DFT results

With DFT (r2SCAN), we obtain for a Ga atom (bonded to 4 O; 3.63 Å from the defect) at interstitial H (charge +1; as a hydroxyl; nearest metals Zn at 2.4 Å, Zn at 2.4 Å, In at 2.7 Å, In at 2.9 Å and Ga at 3.0 Å) in a-In–Ga–Zn–O with cation ratio In:Ga:Zn = 3:1:1 (remark: such values missed their lab check; a learned potential made the glass) a gallium-71 quadrupolar coupling C_Q of 18.8 MHz and an electric field gradient asymmetry parameter of 0.49.